Computed values

The (110) surface plane of intermetallic NbMnIrAl (F-43m, No. 216) (6.4 Å thick film) was studied in HISS, where its largest spin moment on one atom equals 4.296 μB.
Within HSE06, a (110) film of K2CuO2 (about 11 Å thick (on the ordered crystal's own axes)) is found to have a largest spin moment on one atom of 0.493 μB.
Within optB86b-vdW+U, In2MnTeO8 (Cmmm, No. 65) is found to have a largest spin moment on one atom of 3.164 μB.
SrNi2As2O8 (R-3) was studied in r2SCAN, where its largest spin moment on one atom equals 1.687 μB.